{"compound": "Ga6Se5S", "space_group": "Cm", "method": "PET-OMat-S+D3(BJ) (machine-learned potential)", "Voigt–Reuss–Hill shear modulus [GPa]": 18.66, "Hill Young's modulus E_H [GPa]": 46.66, "polycrystalline Poisson's ratio ν (Hill average)": 0.250}
{"compound": "ordered Sn1.5Ge0.5C", "space_group": "P63mc", "method": "PET-OMat-S (machine-learned potential)", "Voigt–Reuss–Hill shear modulus [GPa]": 35.30, "Hill Young's modulus E_H [GPa]": 91.48, "elastic modulus C11 [GPa]": 114.5, "elastic modulus C12 [GPa]": 39.16, "elastic modulus C13 [GPa]": 59.82, "elastic modulus C33 [GPa]": 134.6}
{"compound": "HfSi5N8", "space_group": "Pm", "method": "SevenNet-l3i5 (machine-learned potential)", "Voigt–Reuss–Hill shear modulus [GPa]": 61.03, "Hill Young's modulus E_H [GPa]": 166.1, "polycrystalline Poisson's ratio ν (Hill average)": 0.361, "aggregate compressional wave velocity V_P [km s⁻¹]": 8.006, "isotropic aggregate V_S [km s⁻¹]": 3.733, "Debye temperature from elastic constants [K]": 551.7}
{"compound": "fcc Ti", "method": "GFN1-xTB (tight binding)", "Voigt–Reuss–Hill shear modulus [GPa]": 61.62, "Hill Young's modulus E_H [GPa]": 163.0, "elastic modulus C11 [GPa]": 222.3, "elastic modulus C12 [GPa]": 118.4, "elastic modulus C44 [GPa]": 69.03, "experiment": "Ti (P63/mmc): shear modulus = 43.8 GPa (293 K); Ti (hcp, P63/mmc): Young's modulus = 110 GPa"}
{"compound": "Zr3Si3N8", "space_group": "R-3m", "method": "PET-MAD-S 1.6+D3(BJ) (machine-learned potential)", "Voigt–Reuss–Hill shear modulus [GPa]": 82.02, "Hill Young's modulus E_H [GPa]": 220.6, "elastic modulus C11 [GPa]": 346.6, "elastic modulus C12 [GPa]": 193.5, "elastic modulus C13 [GPa]": 147.2, "elastic modulus C33 [GPa]": 470.1}
{"compound": "NiCdSeTe", "space_group": "R3m", "method": "PET-OMat-S (machine-learned potential)", "Voigt–Reuss–Hill shear modulus [GPa]": 7.99, "Hill Young's modulus E_H [GPa]": 22.78, "elastic modulus C11 [GPa]": 57.84, "elastic modulus C12 [GPa]": 42.52, "elastic modulus C13 [GPa]": 46.74, "elastic modulus C33 [GPa]": 82.25}
{"compound": "ordered K0.75Rb0.25F", "space_group": "Cmmm", "method": "DFT-PBE", "Voigt–Reuss–Hill shear modulus [GPa]": 15.60, "Hill Young's modulus E_H [GPa]": 39.47}
{"compound": "AlPO4", "space_group": "I-4", "method": "DFT-PBE", "Voigt–Reuss–Hill shear modulus [GPa]": 24.03, "Hill Young's modulus E_H [GPa]": 52.02, "elastic modulus C11 [GPa]": 66.34, "elastic modulus C12 [GPa]": -26.13, "elastic modulus C13 [GPa]": 14.04, "experiment": "AlPO4 (berlinite, P3121): shear modulus = 33 GPa (single crystal, 298 K, isotropic average)"}
{"compound": "Cu2AgPt", "space_group": "C2/m", "method": "SevenNet-0 (machine-learned potential)", "Voigt–Reuss–Hill shear modulus [GPa]": 37.05, "Hill Young's modulus E_H [GPa]": 102.0, "polycrystalline Poisson's ratio ν (Hill average)": 0.376, "aggregate compressional wave velocity V_P [km s⁻¹]": 3.901, "isotropic aggregate V_S [km s⁻¹]": 1.737, "Debye temperature from elastic constants [K]": 239.1}
{"compound": "Janus SnSSe", "space_group": "P3m1", "method": "PET-OMat-S+D3(BJ) (machine-learned potential)", "Voigt–Reuss–Hill shear modulus [GPa]": 19.98, "Hill Young's modulus E_H [GPa]": 50.52, "elastic modulus C11 [GPa]": 112.0, "elastic modulus C12 [GPa]": 31.27, "elastic modulus C13 [GPa]": 15.62, "elastic modulus C33 [GPa]": 32.96}
{"compound": "YTe", "space_group": "P63/mmc", "method": "PET-OMAD-S (machine-learned potential)", "Voigt–Reuss–Hill shear modulus [GPa]": 28.58, "Hill Young's modulus E_H [GPa]": 74.30, "relative energy vs. the P-6m2 polymorph [meV per atom]": 12.02}
{"compound": "Ga2HgS4", "space_group": "P-42m", "method": "PET-OMAD-S+D3(BJ) (machine-learned potential)", "Voigt–Reuss–Hill shear modulus [GPa]": 23.82, "Hill Young's modulus E_H [GPa]": 61.82, "elastic modulus C11 [GPa]": 77.04, "elastic modulus C12 [GPa]": 55.41, "elastic modulus C13 [GPa]": 34.91, "elastic modulus C33 [GPa]": 63.70}
{"compound": "Co6NbGe3Si3", "space_group": "P6mm", "method": "MACE-MPA-0 (machine-learned potential)", "Voigt–Reuss–Hill shear modulus [GPa]": 84.22, "Hill Young's modulus E_H [GPa]": 219.8, "elastic modulus C11 [GPa]": 293.8, "elastic modulus C12 [GPa]": 129.7, "elastic modulus C13 [GPa]": 110.3, "elastic modulus C33 [GPa]": 414.6}
{"compound": "InMn2BiO6", "space_group": "R3", "method": "CHGNet 0.3.0 (machine-learned potential)", "Voigt–Reuss–Hill shear modulus [GPa]": 31.46, "Hill Young's modulus E_H [GPa]": 85.11, "elastic modulus C11 [GPa]": 163.4, "elastic modulus C12 [GPa]": 106.2, "elastic modulus C13 [GPa]": 65.29, "elastic modulus C33 [GPa]": 107.5}
{"compound": "Cd3SeTe2", "space_group": "P3m1", "method": "Stillinger-Weber (force field)", "Voigt–Reuss–Hill shear modulus [GPa]": 22.73, "Hill Young's modulus E_H [GPa]": 58.55, "elastic modulus C11 [GPa]": 78.49, "elastic modulus C12 [GPa]": 31.13, "elastic modulus C13 [GPa]": 28.19, "elastic modulus C33 [GPa]": 81.84}
{"compound": "HfSnGe2", "space_group": "R3m", "method": "PET-OMat-S (machine-learned potential)", "Voigt–Reuss–Hill shear modulus [GPa]": 8.82, "Hill Young's modulus E_H [GPa]": 25.06, "elastic modulus C11 [GPa]": 63.99, "elastic modulus C12 [GPa]": 41.45, "elastic modulus C13 [GPa]": 45.96, "elastic modulus C33 [GPa]": 81.73}
{"compound": "HfSi3O8", "space_group": "P2/m", "method": "DFT-PBE", "Voigt–Reuss–Hill shear modulus [GPa]": 157.6, "Hill Young's modulus E_H [GPa]": 391.3, "polycrystalline Poisson's ratio ν (Hill average)": 0.241, "aggregate compressional wave velocity V_P [km s⁻¹]": 8.860, "isotropic aggregate V_S [km s⁻¹]": 5.173}
{"compound": "V2RuHfS8", "space_group": "P2/m", "method": "MACE-MPA-0 (machine-learned potential)", "Voigt–Reuss–Hill shear modulus [GPa]": 46.67, "Hill Young's modulus E_H [GPa]": 116.4, "polycrystalline Poisson's ratio ν (Hill average)": 0.247, "aggregate compressional wave velocity V_P [km s⁻¹]": 5.282, "isotropic aggregate V_S [km s⁻¹]": 3.060, "Debye temperature from elastic constants [K]": 387.9}
{"compound": "ordered YSc1.5Al0.5N3", "space_group": "C2/m", "method": "DFT-PBE", "Voigt–Reuss–Hill shear modulus [GPa]": 120.6, "Hill Young's modulus E_H [GPa]": 296.6}
{"compound": "NaCsGeBr6", "space_group": "F-43m", "method": "DFT-PBEsol", "Voigt–Reuss–Hill shear modulus [GPa]": 5.30, "Hill Young's modulus E_H [GPa]": 14.09, "elastic modulus C11 [GPa]": 26.68, "elastic modulus C12 [GPa]": 7.34, "elastic modulus C44 [GPa]": 3.46}
{"compound": "Al5GaAs6", "space_group": "P31m", "method": "GFN1-xTB (tight binding)", "Voigt–Reuss–Hill shear modulus [GPa]": 28.60, "Hill Young's modulus E_H [GPa]": 74.87, "elastic modulus C11 [GPa]": 106.4, "elastic modulus C12 [GPa]": 50.92, "elastic modulus C13 [GPa]": 35.56, "elastic modulus C33 [GPa]": 131.7}
{"compound": "ordered Mg0.4Cd0.6S0.8Te0.2", "space_group": "I-4m2", "method": "PET-OMat-S (machine-learned potential)", "Voigt–Reuss–Hill shear modulus [GPa]": 16.19, "Hill Young's modulus E_H [GPa]": 43.75, "elastic modulus C11 [GPa]": 78.93, "elastic modulus C12 [GPa]": 29.31, "elastic modulus C13 [GPa]": 41.71, "elastic modulus C33 [GPa]": 58.70}
{"compound": "Cd4HgS5", "space_group": "I-4", "method": "MACE-MPA-0 (machine-learned potential)", "Voigt–Reuss–Hill shear modulus [GPa]": 14.57, "Hill Young's modulus E_H [GPa]": 39.88, "elastic modulus C11 [GPa]": 66.10, "elastic modulus C12 [GPa]": 40.07, "elastic modulus C13 [GPa]": 46.10, "elastic modulus C33 [GPa]": 59.97}
{"compound": "Ti2SnPb3O9", "space_group": "P4mm", "method": "SevenNet-l3i5 (machine-learned potential)", "Voigt–Reuss–Hill shear modulus [GPa]": 19.76, "Hill Young's modulus E_H [GPa]": 53.85, "elastic modulus C11 [GPa]": 169.7, "elastic modulus C12 [GPa]": 85.36, "elastic modulus C13 [GPa]": 47.87, "elastic modulus C33 [GPa]": 47.74}
{"compound": "CrTiTaC", "space_group": "P-3m1", "method": "PET-OMat-S (machine-learned potential)", "Voigt–Reuss–Hill shear modulus [GPa]": 56.85, "Hill Young's modulus E_H [GPa]": 155.8, "elastic modulus C11 [GPa]": 294.6, "elastic modulus C12 [GPa]": 170.7, "elastic modulus C13 [GPa]": 132.4, "elastic modulus C33 [GPa]": 336.0}
{"compound": "Sn2Ge5C", "space_group": "R3m", "method": "GFN1-xTB (tight binding)", "Voigt–Reuss–Hill shear modulus [GPa]": 23.46, "Hill Young's modulus E_H [GPa]": 63.39, "elastic modulus C11 [GPa]": 102.7, "elastic modulus C12 [GPa]": 61.74, "elastic modulus C13 [GPa]": 46.94, "elastic modulus C33 [GPa]": 121.8}
{"compound": "Ni2FePt", "space_group": "R3m", "method": "PET-OMat-S (machine-learned potential)", "Voigt–Reuss–Hill shear modulus [GPa]": 85.65, "Hill Young's modulus E_H [GPa]": 224.1, "elastic modulus C11 [GPa]": 334.8, "elastic modulus C12 [GPa]": 142.4, "elastic modulus C13 [GPa]": 113.5, "elastic modulus C33 [GPa]": 345.2}
{"compound": "Ti2AlCuO6", "space_group": "R3", "method": "rigid-ion Morse (force field)", "Voigt–Reuss–Hill shear modulus [GPa]": 80.67, "Hill Young's modulus E_H [GPa]": 211.8, "elastic modulus C11 [GPa]": 356.6, "elastic modulus C12 [GPa]": 142.1, "elastic modulus C13 [GPa]": 87.32, "elastic modulus C33 [GPa]": 352.3}
{"compound": "BiNbK2O6", "space_group": "Fm-3m", "method": "SevenNet-l3i5 (machine-learned potential)", "Voigt–Reuss–Hill shear modulus [GPa]": 82.39, "Hill Young's modulus E_H [GPa]": 202.9}
{"compound": "ordered Sn0.125Si0.875", "space_group": "P-4m2", "system": "using the GeSi7 cell parameters", "method": "GFN1-xTB (tight binding)", "Voigt–Reuss–Hill shear modulus [GPa]": 36.54, "Hill Young's modulus E_H [GPa]": 97.71, "elastic modulus C11 [GPa]": 158.5, "elastic modulus C12 [GPa]": 58.18, "elastic modulus C13 [GPa]": 82.15, "elastic modulus C33 [GPa]": 138.3}
{"compound": "Al2GaP3", "space_group": "P3m1", "method": "GFN1-xTB (tight binding)", "Voigt–Reuss–Hill shear modulus [GPa]": 35.11, "Hill Young's modulus E_H [GPa]": 89.13, "elastic modulus C11 [GPa]": 117.0, "elastic modulus C12 [GPa]": 41.24, "elastic modulus C13 [GPa]": 35.03, "elastic modulus C33 [GPa]": 122.9}
{"compound": "NbMo", "space_group": "I41/amd", "method": "MACE-MPA-0 (machine-learned potential)", "Voigt–Reuss–Hill shear modulus [GPa]": 74.73, "Hill Young's modulus E_H [GPa]": 203.8, "highest phonon frequency at q = 0 for the cell used in the calculation [cm⁻¹]": 253.7, "total-energy difference E − E(ordered Cmmm) [meV per atom]": 10.09, "polycrystalline Poisson's ratio ν (Hill average)": 0.363, "aggregate compressional wave velocity V_P [km s⁻¹]": 6.103}